Calculated properties

Within rev-vdW-DF2, the transition state for diffusion of F into the Si-terminated IrSi(011) surface (axes b < a < c, 1.3 F atoms/nm², between its most stable site on the surface and that up to 2.15 Å deep) (remark: the saddle leads to a state with a displaced host atom) is found to have a F vib. freq. (fixed host, lower of 2 modes ⊥ to path) of 325 cm^-1 and a larger of the two fluorine normal-mode frequencies transverse to the reaction path with the host immobilized of 355 cm^-1.